Computed values

crystal, symmetry, functional, atomic volume [Å³/atom]
Pd7GaAs2, I4/mmm, DFT (PBEsol), 16